We ran LDA on ZnBr2(110) surface (I-42d) (d_slab = 6.1 Å) and found that its computed band gap Eg is 3.18 eV.

We ran r²SCAN on GaCu2Y2(100) surface (C2/c) (d_slab = 9.1 Å) and found that its WF is 2.77 eV.

We ran r²SCAN on BiNa2Rb (Pmmn) and found that its E_form is -0.50 eV atom⁻¹.

When the Zr_Ti defect (14-fold site) in Ti3SiC (Cmcm) (sublattice concentration 1/18) is calculated with N12, the density of states within about 0.4 eV of the Fermi energy is 0.633 states/eV per atom.

When the (110) surface of SrB6 (Pm-3m) (5.9 Å film) is calculated with GGA-PBEsol, the γ_surf is 2.97 J/m2.

When the Al_Cu defect in CuCa2O3 (Immm) (sublattice concentration 1/5) is calculated with r2SCAN+SOC (remark: doubtful: it includes the strain energy of another functional's geometry), the ΔE_sub is -3.52 eV.

When the Sn_In defect in a sheet of InS (sublattice concentration 1/18) is calculated with HSE12s, the computed largest eigenvalue gap in the neighborhood of the Fermi level is 1.844 eV and the maximum local spin moment is 0.123 Bohr magnetons.

We ran r2SCAN+SOC on Y2SbTe (P4/mmm) and found that its computed band gap Eg is 0.00 eV.

We ran r²SCAN on the Bi_Te defect (next to 3 Ti) in PtTiTe4 (P-3m1) (sublattice concentration 1/16) (remark: doubtful: it includes the strain energy of another functional's geometry) and found that its ΔE_sub is 1.17 eV.

We ran LDA on the N_S defect (3-fold site) in Ti4MgS8 (R-3m) (sublattice concentration 1/32) (remark: doubtful: it includes the strain energy of another functional's geometry) and found that its ΔE_sub is 0.57 eV.

When CoNa4O4 (P-1) is calculated with r2SCAN+rVV10 (remark: not the ground state), the computed largest eigenvalue gap in the neighborhood of the Fermi level is 1.322 eV and the computed ε(lowest unoccupied) − ε(highest occupied) is 1.322 eV.

We ran PET-OMat-S (machine-learned potential) on Ni2Ir8V (C2/m) (remark: without LO-TO splitting) and found that its highest-frequency Γ mode without LO–TO splitting is 240 cm⁻¹.

When the V_Sr× defect in InPdSr (P-6m2) (36-atom supercell) is calculated with BEEF-vdW, the density of states within about 0.4 eV of the Fermi energy is 0.617 states/eV per atom.

We ran r²SCAN on Pd4LaCaGe2(11-20) surface (P-6m2) (d_slab = 10.9 Å) and found that its density of states within about 0.2 eV of the Fermi energy is 0.607 states/eV per atom.

When the (110) surface of La2AsTe (P4/mmm) (12.5 Å film) is calculated with r²SCAN, the average nearest-neighbor distance is 3.077 Å, the slab thickness d between the centres of the outermost atoms is 10.10 Å and the min. internuclear distance is 2.925 Å.

When a neutral Na vacancy in RbKNaSb (F-43m) (32-atom cell) is calculated with r²SCAN, the net spin magnetisation per cell is 0.984 Bohr magnetons and the maximum local spin moment is 0.129 Bohr magnetons.

When the I_Te defect in Cu3TiTe3Se (R3m) (sublattice concentration 1/12) is calculated with BEEF-vdW, the density of states within about 0.4 eV of the Fermi energy is 0.596 states/eV per atom.

We ran HSE on a (10-10) film of MgLaPd2Ge2 (about 8 Å thick (on the ordered crystal's own axes)) and found that its computed band gap Eg is 0.00 eV.

We ran HSE on CuSiO3 (P2_1/m) (remark: not the ground state) and found that its computed ε(lowest unoccupied) − ε(highest occupied) is 3.787 eV and its maximum local spin moment is 0.752 Bohr magnetons.

We ran vdW-DF3-opt1 on Sc2Y2La(101) surface (P4/mbm) (d_slab = 11.5 Å) (remark: doubtful: it includes the strain energy of another functional's geometry) and found that its γ_surf is 1.14 J/m2.

When a neutral Cu-on-Cr antisite in CuCrO2 (C2/m) (32-atom cell, from the pure elements) is calculated with optB88-vdW (remark: doubtful: it includes the strain energy of another functional's geometry), the formation energy is 3.99 eV.

We ran HSE on SnGeO3 (P21/c) and found that its computed band gap Eg is 2.86 eV.

When Zn substituting for Pt in Ru2PtCuAl2 (P4/mmm) (1 in 4) is calculated with r2SCAN+SOC, the ΔE_sub is 1.52 eV.

We ran r²SCAN on CuPt3Ca3 (Cmcm) and found that its density of states within about 0.4 eV of the Fermi energy is 0.381 states/eV per atom.

When Zn substituting for Bi in tetragonal scheelite BiVO4 (I41/a) (12.5% Zn) is calculated with r²SCAN, the computed largest eigenvalue gap in the neighborhood of the Fermi level is 2.415 eV and the computed ε(lowest unoccupied) − ε(highest occupied) is 0.000 eV.

We ran LDA on RhCo2Fe5 (I4/mmm) and found that its magnetocrystalline anisotropy energy E_MCA (positive favors an easy axis) is -0.002 meV atom⁻¹, its MAE density (easy axis if positive) is -0.028 MJ/m³, its orbital part of the moment on the most strongly magnetic element is 0.063 Bohr magnetons, its formation energy referenced to the Im-3m phases of Fe5Rh3 and Fe5Co3 is 23.52 meV atom⁻¹, its polycrystalline Poisson's ratio ν (Hill average) is 0.310 and its longitudinal sound speed in the polycrystalline material is 6.352 km s⁻¹.

When FeFr3F6 (Fm-3m) is calculated with OFR2, the computed largest eigenvalue gap in the neighborhood of the Fermi level is 1.799 eV and the computed ε(lowest unoccupied) − ε(highest occupied) is 1.799 eV.

We ran r²SCAN on Cu4Pt5(110) surface (I4/mmm) (d_slab = 11.4 Å) and found that its γ_surf is 1.89 J/m2.

We ran vdW-DF-C09 on AgPt5(010) surface (Cmmm) (d_slab = 11.8 Å) and found that its WF is 5.84 eV.

We ran TM on AlMo(001) surface (Fd-3m) (d_slab = 6.2 Å) and found that its WF is 4.00 eV.

When the V_Se× defect in NiPd3Se4 (P4_2/m) (32-atom supercell, referenced to the pure elements) is calculated with GGA-PBEsol, the formation energy is 3.04 eV.

When the (100) surface of HgZn2S2Te (Imm2) (6.0 Å film) is calculated with HISS+SOC, the computed band gap Eg is 2.80 eV.